Relaxed structures from a DFT study of the reaction O-H* + AlMe3 → O-AlMe2* + CH4 (first ligand exchange) on AlN(10-10), with one OH on each top Al and one H on each top N

They can include metastable forms, forms that only their symmetry keeps from distorting, and reference structures, such as a clean host or a free molecule. Many lattices were held, and may come from another functional. Learned potentials proposed many of the starting structures, and made any amorphous part.

A slab (49 Al, 2 C, 29 H, 48 N and 12 O atoms), relaxed in r2SCAN+rVV10 with the first 66 atoms held:
140
Lattice="10.556 0 0 -4.6852 8.7729 0 0 0 30" pbc="T T F"
H 3.759 1.331 6
H 6.495 2.793 6.001
H -1.322 4.256 6
H 1.415 5.717 6.001
H 4.154 7.18 6
H -3.665 8.642 6.001
O 1.744 0.235 6.521
O 4.482 1.697 6.521
O 7.219 3.159 6.521
O -0.599 4.622 6.521
O 2.139 6.083 6.521
O 4.877 7.546 6.521
H 8.129 1.276 7.295
H 0.311 2.738 7.295
H 3.049 4.2 7.295
H 5.787 5.662 7.295
H -2.032 7.125 7.295
H 0.706 8.587 7.295
Al 1.382 0.71 8.15
N 8.305 0.917 8.241
Al 4.12 2.172 8.15
N 0.487 2.38 8.241
Al 6.857 3.634 8.15
N 3.225 3.842 8.241
Al -0.961 5.096 8.15
N 5.963 5.304 8.241
Al 1.777 6.558 8.15
N -1.856 6.766 8.241
Al 4.515 8.021 8.15
N 0.882 8.228 8.241
Al 6.636 0.75 9.088
N 3.014 0.944 9.072
Al -1.182 2.212 9.088
N 5.751 2.406 9.072
Al 1.556 3.675 9.088
N 8.489 3.868 9.072
Al 4.293 5.137 9.088
N 0.671 5.33 9.072
Al -3.525 6.599 9.088
N 3.409 6.792 9.072
Al -0.787 8.061 9.088
N -4.409 8.254 9.072
Al 0 -0.001 10.861
N 6.924 0.212 10.868
Al 2.738 1.462 10.861
N -0.894 1.675 10.868
Al 5.475 2.924 10.861
N 1.844 3.137 10.868
Al -2.343 4.386 10.861
N 4.582 4.599 10.868
Al 0.395 5.848 10.861
N -3.237 6.061 10.868
Al 3.133 7.31 10.861
N -0.499 7.523 10.868
Al 5.278 0.001 11.768
N 1.645 0.212 11.762
Al 8.015 1.463 11.768
N 4.383 1.675 11.762
Al 0.197 2.925 11.768
N 7.121 3.137 11.762
Al 2.935 4.387 11.768
N -0.697 4.599 11.762
Al 5.673 5.849 11.768
N 2.041 6.061 11.762
Al -2.145 7.311 11.768
N 4.778 7.523 11.762
Al 4.105 2.195 13.55
Al 1.763 6.579 13.549
Al 1.365 0.732 13.551
N 8.293 0.943 13.557
N 0.471 2.405 13.558
Al 6.845 3.658 13.552
N 3.212 3.869 13.558
Al -0.975 5.117 13.552
N 5.952 5.332 13.558
N -1.869 6.79 13.553
Al 4.502 8.042 13.552
N 0.872 8.254 13.55
Al 6.646 0.731 14.449
N 3.013 0.944 14.445
N 5.753 2.405 14.449
N 0.674 5.327 14.448
Al -0.778 8.043 14.441
Al 9.382 2.193 14.463
Al 1.565 3.653 14.457
N -2.066 3.868 14.455
Al 4.306 5.12 14.455
Al -3.51 6.582 14.464
N 3.408 6.792 14.451
N 6.146 8.255 14.454
Al -0.009 0.02 16.236
N 6.918 0.208 16.239
Al 2.718 1.479 16.226
Al 5.465 2.95 16.226
N 1.836 3.133 16.244
Al -2.35 4.412 16.236
N 4.586 4.604 16.242
Al 0.383 5.866 16.225
Al 3.123 7.326 16.23
N -0.488 7.526 16.214
N 9.65 1.67 16.254
N -3.227 6.069 16.253
N 1.66 0.185 17.074
N 4.394 1.651 17.067
N 7.134 3.114 17.078
N -0.68 4.576 17.078
N 2.057 6.032 17.078
N 4.791 7.498 17.079
Al 0.585 8.76 17.11
Al 8.012 1.439 17.163
Al 0.2 2.901 17.177
Al 2.948 4.355 17.158
Al 5.692 5.83 17.166
Al -2.111 7.293 17.19
H 1.476 0.529 18.027
H 4.189 1.999 18.015
H 6.928 3.462 18.023
H -0.865 4.947 18.022
H 1.879 6.316 18.048
H 4.594 7.831 18.03
O 8.06 0.811 18.79
O 0.328 2.293 18.792
O 3.147 3.76 18.769
O 5.888 5.269 18.795
O -1.683 6.87 18.779
O 0.805 8.269 18.808
H 1.61 8.653 19.209
H 3.791 4.179 19.35
H 6.561 5.677 19.35
H 8.698 1.192 19.405
H 0.948 2.708 19.402
H 0.992 5.136 19.789
Al -0.462 7.336 19.944
C 0.599 5.795 20.575
H 3.207 0.81 20.691
H 0.009 5.148 21.237
H 1.471 6.109 21.164
C -1.062 8.708 21.21
H 4.422 0.311 21.861
H -1.853 8.342 21.874

A slab (49 Al, 2 C, 29 H, 48 N and 12 O atoms), relaxed in r2SCAN+rVV10 with the first 66 atoms held:
140
Lattice="10.556 0 0 -4.6852 8.7729 0 0 0 30" pbc="T T F"
H 3.759 1.331 6
H 6.495 2.793 6.001
H -1.322 4.256 6
H 1.415 5.717 6.001
H 4.154 7.18 6
H -3.665 8.642 6.001
O 1.744 0.235 6.521
O 4.482 1.697 6.521
O 7.219 3.159 6.521
O -0.599 4.622 6.521
O 2.139 6.083 6.521
O 4.877 7.546 6.521
H 8.129 1.276 7.295
H 0.311 2.738 7.295
H 3.049 4.2 7.295
H 5.787 5.662 7.295
H -2.032 7.125 7.295
H 0.706 8.587 7.295
Al 1.382 0.71 8.15
N 8.305 0.917 8.241
Al 4.12 2.172 8.15
N 0.487 2.38 8.241
Al 6.857 3.634 8.15
N 3.225 3.842 8.241
Al -0.961 5.096 8.15
N 5.963 5.304 8.241
Al 1.777 6.558 8.15
N -1.856 6.766 8.241
Al 4.515 8.021 8.15
N 0.882 8.228 8.241
Al 6.636 0.75 9.088
N 3.014 0.944 9.072
Al -1.182 2.212 9.088
N 5.751 2.406 9.072
Al 1.556 3.675 9.088
N 8.489 3.868 9.072
Al 4.293 5.137 9.088
N 0.671 5.33 9.072
Al -3.525 6.599 9.088
N 3.409 6.792 9.072
Al -0.787 8.061 9.088
N -4.409 8.254 9.072
Al 0 -0.001 10.861
N 6.924 0.212 10.868
Al 2.738 1.462 10.861
N -0.894 1.675 10.868
Al 5.475 2.924 10.861
N 1.844 3.137 10.868
Al -2.343 4.386 10.861
N 4.582 4.599 10.868
Al 0.395 5.848 10.861
N -3.237 6.061 10.868
Al 3.133 7.31 10.861
N -0.499 7.523 10.868
Al 5.278 0.001 11.768
N 1.645 0.212 11.762
Al 8.015 1.463 11.768
N 4.383 1.675 11.762
Al 0.197 2.925 11.768
N 7.121 3.137 11.762
Al 2.935 4.387 11.768
N -0.697 4.599 11.762
Al 5.673 5.849 11.768
N 2.041 6.061 11.762
Al -2.145 7.311 11.768
N 4.778 7.523 11.762
Al 4.105 2.195 13.55
Al 1.763 6.579 13.549
Al 1.365 0.732 13.551
N 8.293 0.943 13.557
N 0.471 2.405 13.558
Al 6.845 3.658 13.552
N 3.212 3.869 13.558
Al -0.974 5.117 13.552
N 5.952 5.332 13.558
N -1.869 6.79 13.553
Al 4.502 8.042 13.552
N 0.872 8.254 13.55
Al 6.646 0.731 14.449
N 3.013 0.944 14.445
N 5.753 2.405 14.449
N 0.674 5.328 14.448
Al -0.778 8.043 14.441
Al 9.382 2.193 14.462
Al 1.565 3.653 14.457
N -2.066 3.868 14.455
Al 4.306 5.12 14.456
Al -3.51 6.582 14.464
N 3.408 6.792 14.452
N 6.146 8.255 14.453
Al -0.009 0.02 16.235
N 6.917 0.208 16.24
Al 2.719 1.479 16.226
Al 5.465 2.95 16.226
N 1.836 3.133 16.245
Al -2.35 4.412 16.236
N 4.586 4.604 16.242
Al 0.383 5.865 16.226
Al 3.123 7.326 16.23
N -0.488 7.526 16.215
N 9.65 1.671 16.252
N -3.227 6.069 16.252
N 1.659 0.186 17.073
N 4.394 1.651 17.068
N 7.134 3.114 17.077
N -0.68 4.576 17.078
N 2.057 6.032 17.079
N 4.791 7.498 17.078
Al 0.585 8.76 17.112
Al 8.013 1.44 17.162
Al 0.199 2.901 17.176
Al 2.949 4.355 17.159
Al 5.692 5.831 17.166
Al -2.112 7.294 17.189
H 1.474 0.53 18.026
H 4.189 2 18.015
H 6.929 3.462 18.023
H -0.865 4.946 18.023
H 1.878 6.316 18.048
H 4.594 7.832 18.029
O 8.069 0.813 18.789
O 0.326 2.292 18.791
O 3.148 3.759 18.769
O 5.891 5.27 18.795
O -1.687 6.872 18.779
O 0.804 8.267 18.81
H 1.607 8.652 19.214
H 6.568 5.678 19.346
H 8.712 1.194 19.397
H 0.944 2.707 19.404
H 3.792 4.176 19.351
H 0.964 5.126 19.785
Al -0.468 7.335 19.947
C 0.59 5.791 20.576
H 3.284 0.845 20.712
H 0.003 5.151 21.248
H 1.474 6.097 21.151
C -1.068 8.702 21.22
H -1.918 8.358 21.821
H 4.394 0.232 21.931

A slab (49 Al, 2 C, 29 H, 48 N and 12 O atoms), relaxed in r2SCAN+rVV10 with the first 66 atoms held:
140
Lattice="10.556 0 0 -4.6852 8.7729 0 0 0 30" pbc="T T F"
H 3.759 1.331 6
H 6.495 2.793 6.001
H -1.322 4.256 6
H 1.415 5.717 6.001
H 4.154 7.18 6
H -3.665 8.642 6.001
O 1.744 0.235 6.521
O 4.482 1.697 6.521
O 7.219 3.159 6.521
O -0.599 4.622 6.521
O 2.139 6.083 6.521
O 4.877 7.546 6.521
H 8.129 1.276 7.295
H 0.311 2.738 7.295
H 3.049 4.2 7.295
H 5.787 5.662 7.295
H -2.032 7.125 7.295
H 0.706 8.587 7.295
Al 1.382 0.71 8.15
N 8.305 0.917 8.241
Al 4.12 2.172 8.15
N 0.487 2.38 8.241
Al 6.857 3.634 8.15
N 3.225 3.842 8.241
Al -0.961 5.096 8.15
N 5.963 5.304 8.241
Al 1.777 6.558 8.15
N -1.856 6.766 8.241
Al 4.515 8.021 8.15
N 0.882 8.228 8.241
Al 6.636 0.75 9.088
N 3.014 0.944 9.072
Al -1.182 2.212 9.088
N 5.751 2.406 9.072
Al 1.556 3.675 9.088
N 8.489 3.868 9.072
Al 4.293 5.137 9.088
N 0.671 5.33 9.072
Al -3.525 6.599 9.088
N 3.409 6.792 9.072
Al -0.787 8.061 9.088
N -4.409 8.254 9.072
Al 0 -0.001 10.861
N 6.924 0.212 10.868
Al 2.738 1.462 10.861
N -0.894 1.675 10.868
Al 5.475 2.924 10.861
N 1.844 3.137 10.868
Al -2.343 4.386 10.861
N 4.582 4.599 10.868
Al 0.395 5.848 10.861
N -3.237 6.061 10.868
Al 3.133 7.31 10.861
N -0.499 7.523 10.868
Al 5.278 0.001 11.768
N 1.645 0.212 11.762
Al 8.015 1.463 11.768
N 4.383 1.675 11.762
Al 0.197 2.925 11.768
N 7.121 3.137 11.762
Al 2.935 4.387 11.768
N -0.697 4.599 11.762
Al 5.673 5.849 11.768
N 2.041 6.061 11.762
Al -2.145 7.311 11.768
N 4.778 7.523 11.762
Al 4.104 2.196 13.55
Al 1.762 6.579 13.548
N 0.872 8.255 13.547
Al 1.365 0.731 13.553
N 8.295 0.943 13.555
N 0.471 2.404 13.559
Al 6.845 3.658 13.552
N 3.209 3.867 13.556
Al -0.974 5.118 13.551
N 5.955 5.334 13.561
N -1.87 6.791 13.555
Al 4.505 8.042 13.552
Al 6.647 0.731 14.444
N 5.753 2.403 14.447
Al 4.304 5.119 14.448
N 0.675 5.326 14.447
N 3.409 6.793 14.446
Al -0.778 8.047 14.438
N 3.011 0.949 14.451
Al 9.382 2.191 14.46
Al 1.564 3.651 14.461
N -2.066 3.869 14.454
Al -3.507 6.581 14.476
N -4.407 8.253 14.458
Al 10.549 0.011 16.241
N 6.921 0.21 16.231
Al 2.718 1.477 16.236
N 9.652 1.664 16.249
Al 5.468 2.951 16.224
Al -2.353 4.413 16.236
N 4.577 4.596 16.225
Al 0.378 5.874 16.22
Al 3.126 7.328 16.223
N -0.484 7.536 16.204
N 1.831 3.132 16.258
N -3.222 6.072 16.276
N 1.658 0.186 17.09
N 4.394 1.657 17.08
N 7.138 3.112 17.073
N -0.682 4.581 17.075
N 2.052 6.037 17.07
N 4.79 7.488 17.08
Al 0.591 8.762 17.109
Al 8.013 1.44 17.158
Al 0.184 2.902 17.172
Al 2.951 4.368 17.151
Al 5.688 5.815 17.178
Al -2.094 7.298 17.213
H 1.477 0.52 18.045
H 4.22 1.99 18.037
H 6.938 3.489 18.012
H -0.879 4.963 18.012
H 1.883 6.341 18.034
H 4.599 7.817 18.034
O 8.054 0.802 18.785
O 0.241 2.276 18.79
O 3.332 3.907 18.784
O 5.961 5.241 18.78
O -1.532 6.941 18.772
O 0.897 8.304 18.805
H 5.199 4.825 19.204
H 1.725 8.703 19.152
H 8.704 1.18 19.389
H 0.583 2.77 19.539
H 2.762 4.134 19.525
H 0.828 4.968 19.492
Al -0.285 7.294 19.926
C 0.799 5.666 20.34
H 1.838 5.897 20.616
H 3.432 0.621 21.062
H 0.369 5.111 21.183
C -0.73 8.494 21.408
H 4.843 0.066 21.953
H -1.384 8.021 22.149

A slab (49 Al, 2 C, 29 H, 48 N and 12 O atoms), relaxed in r2SCAN+rVV10 with the first 66 atoms held:
140
Lattice="10.556 0 0 -4.6852 8.7729 0 0 0 30" pbc="T T F"
H 3.759 1.331 6
H 6.495 2.793 6.001
H -1.322 4.256 6
H 1.415 5.717 6.001
H 4.154 7.18 6
H -3.665 8.642 6.001
O 1.744 0.235 6.521
O 4.482 1.697 6.521
O 7.219 3.159 6.521
O -0.599 4.622 6.521
O 2.139 6.083 6.521
O 4.877 7.546 6.521
H 8.129 1.276 7.295
H 0.311 2.738 7.295
H 3.048 4.2 7.295
H 5.787 5.662 7.295
H -2.032 7.125 7.295
H 0.706 8.587 7.295
Al 1.382 0.71 8.15
N 8.305 0.917 8.241
Al 4.12 2.172 8.15
N 0.487 2.38 8.241
Al 6.857 3.634 8.15
N 3.225 3.842 8.241
Al -0.961 5.096 8.15
N 5.963 5.304 8.241
Al 1.777 6.558 8.15
N -1.856 6.766 8.241
Al 4.515 8.02 8.15
N 0.882 8.228 8.241
Al 6.636 0.75 9.088
N 3.014 0.944 9.072
Al -1.182 2.212 9.088
N 5.751 2.406 9.072
Al 1.556 3.675 9.088
N 8.489 3.868 9.072
Al 4.293 5.137 9.088
N 0.671 5.33 9.072
Al -3.525 6.599 9.088
N 3.409 6.792 9.072
Al -0.787 8.061 9.088
N -4.409 8.254 9.072
N 6.924 0.212 10.868
Al 2.738 1.462 10.861
N -0.894 1.675 10.868
Al 5.475 2.924 10.861
N 1.844 3.137 10.868
Al -2.343 4.386 10.861
N 4.582 4.599 10.868
Al 0.395 5.848 10.861
N -3.237 6.061 10.868
Al 3.133 7.31 10.861
N -0.499 7.523 10.868
Al -4.685 8.772 10.861
Al 5.278 0 11.768
N 1.645 0.212 11.762
Al 8.015 1.463 11.768
N 4.383 1.674 11.762
Al 0.197 2.925 11.768
N 7.121 3.137 11.762
Al 2.935 4.387 11.768
N -0.697 4.599 11.762
Al 5.673 5.849 11.768
N 2.041 6.061 11.762
Al -2.145 7.311 11.768
N 4.778 7.523 11.762
Al 4.105 2.196 13.55
Al 1.763 6.579 13.55
Al 1.365 0.732 13.551
N 8.294 0.944 13.557
N 0.471 2.405 13.558
Al 6.845 3.658 13.552
N 3.212 3.869 13.558
Al -0.974 5.117 13.552
N 5.952 5.332 13.558
N -1.869 6.79 13.553
Al 4.502 8.042 13.552
N 0.872 8.255 13.55
Al 6.647 0.732 14.448
N 3.013 0.945 14.445
N 5.752 2.405 14.45
N 0.674 5.328 14.448
Al -0.778 8.044 14.44
Al 9.383 2.193 14.462
Al 1.565 3.654 14.458
N -2.066 3.868 14.455
Al 4.306 5.12 14.456
Al -3.51 6.582 14.463
N 3.408 6.792 14.452
N 6.146 8.255 14.453
Al -0.009 0.021 16.235
N 6.919 0.209 16.238
Al 2.718 1.48 16.226
Al 5.464 2.951 16.227
N 1.836 3.135 16.245
Al -2.351 4.412 16.236
N 4.585 4.605 16.244
Al 0.382 5.866 16.226
Al 3.124 7.327 16.23
N -0.489 7.527 16.212
N 9.651 1.672 16.253
N -3.228 6.069 16.251
N 1.659 0.186 17.073
N 4.393 1.652 17.068
N 7.133 3.114 17.077
N -0.681 4.577 17.08
N 2.055 6.034 17.079
N 4.791 7.499 17.079
Al 0.586 8.761 17.107
Al 8.013 1.441 17.162
Al 0.2 2.902 17.178
Al 2.946 4.357 17.161
Al 5.692 5.831 17.167
Al -2.113 7.294 17.187
H 1.474 0.529 18.026
H 4.19 1.996 18.017
H 6.928 3.462 18.023
H -0.868 4.949 18.023
H 1.876 6.323 18.047
H 4.594 7.832 18.03
O 8.072 0.817 18.789
O 0.335 2.294 18.792
O 3.136 3.772 18.777
O 5.892 5.269 18.795
O -1.685 6.869 18.775
O 0.809 8.266 18.803
H 1.609 8.653 19.209
H 6.573 5.673 19.344
H 8.72 1.196 19.394
H 0.969 2.698 19.396
H 3.793 4.18 19.352
H 0.94 5.244 20.004
Al -0.513 7.424 19.953
H 3.136 0.971 20.431
C 0.509 5.936 20.742
C 3.526 0.148 21.048
H -0.117 5.321 21.4
H 1.348 6.282 21.36
H 4.306 0.584 21.685
H -1.976 8.628 21.719

A slab (49 Al, 2 C, 29 H, 48 N and 12 O atoms), relaxed in r2SCAN+rVV10 with the first 66 atoms held:
140
Lattice="10.556 0 0 -4.6852 8.7729 0 0 0 30" pbc="T T F"
H 3.759 1.331 6
H 6.495 2.793 6.001
H -1.322 4.256 6
H 1.415 5.717 6.001
H 4.154 7.18 6
H -3.665 8.642 6.001
O 1.744 0.235 6.521
O 4.482 1.697 6.521
O 7.219 3.159 6.521
O -0.599 4.622 6.521
O 2.139 6.083 6.521
O 4.877 7.546 6.521
H 8.129 1.276 7.295
H 0.311 2.738 7.295
H 3.049 4.2 7.295
H 5.787 5.662 7.295
H -2.032 7.125 7.295
H 0.706 8.587 7.295
Al 1.382 0.71 8.15
N 8.305 0.917 8.241
Al 4.12 2.172 8.15
N 0.487 2.38 8.241
Al 6.857 3.634 8.15
N 3.225 3.842 8.241
Al -0.961 5.096 8.15
N 5.963 5.304 8.241
Al 1.777 6.558 8.15
N -1.856 6.766 8.241
Al 4.515 8.021 8.15
N 0.882 8.228 8.241
Al 6.636 0.75 9.088
N 3.014 0.944 9.072
Al -1.182 2.212 9.088
N 5.751 2.406 9.072
Al 1.556 3.675 9.088
N 8.489 3.868 9.072
Al 4.293 5.137 9.088
N 0.671 5.33 9.072
Al -3.525 6.599 9.088
N 3.409 6.792 9.072
Al -0.787 8.061 9.088
N -4.409 8.254 9.072
Al 0 -0.001 10.861
N 6.924 0.212 10.868
Al 2.738 1.462 10.861
N -0.894 1.675 10.868
Al 5.475 2.924 10.861
N 1.844 3.137 10.868
Al -2.343 4.386 10.861
N 4.582 4.599 10.868
Al 0.395 5.848 10.861
N -3.237 6.061 10.868
Al 3.133 7.31 10.861
N -0.499 7.523 10.868
Al 5.278 0.001 11.768
N 1.645 0.212 11.762
Al 8.015 1.463 11.768
N 4.383 1.675 11.762
Al 0.197 2.925 11.768
N 7.121 3.137 11.762
Al 2.935 4.387 11.768
N -0.697 4.599 11.762
Al 5.673 5.849 11.768
N 2.041 6.061 11.762
Al -2.145 7.311 11.768
N 4.778 7.523 11.762
Al 1.367 0.734 13.55
N 8.289 0.943 13.558
Al 4.107 2.196 13.55
N 0.473 2.406 13.558
Al 6.843 3.655 13.552
N 3.215 3.87 13.558
Al -0.974 5.118 13.55
N 5.949 5.329 13.557
Al 1.764 6.579 13.551
N -1.87 6.791 13.55
Al 4.499 8.042 13.552
N 0.872 8.254 13.553
N 3.014 0.946 14.445
N 0.672 5.327 14.448
Al -3.514 6.58 14.449
Al -0.777 8.044 14.44
N -4.408 8.254 14.45
Al 6.642 0.73 14.463
Al 9.382 2.193 14.456
N 5.752 2.407 14.453
Al 1.569 3.656 14.457
N -2.065 3.869 14.452
Al 4.305 5.12 14.462
N 3.409 6.792 14.455
Al 10.54 0.024 16.227
Al 2.734 1.489 16.225
N 9.654 1.675 16.243
Al 5.463 2.943 16.235
N 1.849 3.142 16.245
Al -2.352 4.404 16.231
Al 0.387 5.868 16.226
N -3.231 6.064 16.239
Al 3.115 7.331 16.236
N -0.508 7.516 16.213
N 6.911 0.208 16.251
N 4.591 4.607 16.253
N 1.659 0.192 17.067
N 4.397 1.649 17.072
N 7.134 3.113 17.078
N -0.683 4.571 17.078
N 2.05 6.035 17.08
Al -2.131 7.312 17.107
N 4.79 7.501 17.078
Al 8.019 1.437 17.166
Al 0.215 2.898 17.16
Al 2.953 4.372 17.177
Al 5.693 5.84 17.163
Al 0.588 8.737 17.187
H 1.485 0.555 18.015
H 4.215 1.994 18.025
H 6.966 3.46 18.03
H -0.821 4.879 18.047
H 1.845 6.395 18.024
H 4.614 7.865 18.024
O 8.371 0.96 18.795
O 0.596 2.405 18.774
O 3.388 3.924 18.791
O 6.183 5.448 18.79
O -1.843 6.85 18.804
O 0.698 8.153 18.779
H -2.611 6.4 19.209
H 7.654 0.62 19.342
H -0.111 2.096 19.35
H 2.7 3.637 19.403
H 5.509 5.122 19.398
H 0.653 5.005 19.857
Al -0.383 7.424 19.947
H 2.954 0.75 20.601
C 0.322 5.713 20.63
H -0.41 5.169 21.24
C -1.239 8.711 21.155
H 1.193 5.874 21.278
H 4.165 0.42 21.828
H -2.008 8.262 21.796
